Simulation summary

- RhNi5Cu6 (P2/m), (001) surface, 18.4 Å film: DFT-r2SCAN magnetic moment per atom 0.3 μB per atom
- L12-ordered CoPt3 (111), 8.8 Å film: optB86b-vdW magnetic moment per atom 0.7 μB per atom
- orthorhombic Al6Fe5Mn (010) (Cmmm), 6.1 Å film: DFT-PBEsol magnetic moment per atom 0.9 μB per atom
- trigonal FeINaO6 (11-20) (P312), 7.5 Å film: DFT-r2SCAN magnetic moment per atom 0.4 μB per atom
- hexagonal Bi2MnZr6 (P-62m): DFT (LDA) magnetic moment per atom 0.1 μB per atom
- tetragonal BiPu2Sb (P4/mmm): PBEsol+SOC magnetic moment per atom 2.4 μB per atom
- RbMnBr3 (P63/mmc): WC (remark: not the ground state) magnetic moment per atom 1.0 μB per atom
- monoclinic Fe3PdPt2 (001) (P2/m), 6.5 Å film: mTASK magnetic moment per atom 1.9 μB per atom
- hexagonal Cl3CoK (P63/mmc): DFT-PBEsol magnetic moment per atom 0.6 μB per atom
- trigonal BrCrSe (P3m1): rVV10+SOC magnetic moment per atom 1.0 μB per atom
- IrO6Ru2, slab cut parallel to the (0001) plane, about 8 Å thick ({111} on the underlying cubic axes), with Se for the outermost O: DFT-r2SCAN magnetic moment per atom 0.3 μB per atom
- orthorhombic BrCoTe (Pmmn): vdW-DF magnetic moment per atom 0.0 μB per atom
- Mo4AlS8 (I-4m2): DFT-PBEsol (remark: doubtful: the cell isn't fully relaxed) magnetic moment per atom 0.0 μB per atom
- rhombohedral CoF6Os (11-20) (R-3), 13.0 Å film: DFT-HSE06 magnetic moment per atom 0.6 μB per atom
- ZrUS2Se2 (Pmn21): HSE12s magnetic moment per atom 0.3 μB per atom
- cubic AsU (Pm-3m): HSEsol magnetic moment per atom 1.4 μB per atom
- triclinic Co2Ir3Ru (P-1): DFT-r2SCAN (remark: not the ground state) magnetic moment per atom 0.8 μB per atom
- rhombohedral CaO4Pu (11-20) (R-3m), 3.8 Å film: DFT-HSE06 magnetic moment per atom 0.3 μB per atom
- Al5Ni2Pt2Rh, slab cut parallel to the (110) plane, about 8 Å thick (on the ordered crystal's own axes), with Co for the outermost Pt: DFT-HSE06 magnetic moment per atom 0.1 μB per atom
- tetragonal HfMnRhTi (110) (P4mm), 10.9 Å film: DFT-PBEsol magnetic moment per atom 0.2 μB per atom
- CaFe2PSi, slab cut parallel to the (100) plane, about 8 Å thick, with Sr for the outermost Ca: DFT-HSE06 magnetic moment per atom 1.0 μB per atom
- La4CoNi3O10 (P-1): HISS magnetic moment per atom 0.3 μB per atom
- tetragonal Fe5GaV4 (101) (P4/mmm), 8.4 Å film: DFT-PBEsol (remark: doubtful) magnetic moment per atom 0.3 μB per atom
- monoclinic FePt (100) (C2/m), 13.0 Å film: DFT-r2SCAN magnetic moment per atom 1.8 μB per atom
- trigonal Co7Ti5 (10-10) (P-3m1), 12.4 Å film: DFT-r2SCAN (remark: doubtful) magnetic moment per atom 0.4 μB per atom
- monoclinic NiPd (001) (C2/m), 4.3 Å film: WC magnetic moment per atom 0.5 μB per atom
- orthorhombic Co3Ni (100) (Pmmn), 4.0 Å film: DFT-HSE06 (remark: doubtful: the cells may be in different spin or electronic states, so their differences needn't come from the stated change) magnetic moment per atom 1.7 μB per atom
- monoclinic MoNbS3Se (Cm): TM magnetic moment per atom 0.0 μB per atom
- Pu2Ni2Sn (P4/mbm), (100) surface, 10.5 Å film: DFT-HSE06 (remark: not the ground state) magnetic moment per atom 2.1 μB per atom
- trigonal FeTaTe2 (P3m1), 2D sheet, 1 layer: PBEsol+SOC magnetic moment per atom 0.2 μB per atom
- orthorhombic CoNi2 (001) (Immm), 3.7 Å film: HISS (remark: doubtful: the cells may be in different spin or electronic states, so their differences needn't come from the stated change) magnetic moment per atom 1.3 μB per atom
- trigonal AlCu2FeO4 (10-10) (P-3m1), 7.3 Å film: DFT-PBEsol (remark: doubtful: the run may have ended in a false, metastable or unconverged electronic or spin state) magnetic moment per atom 0.3 μB per atom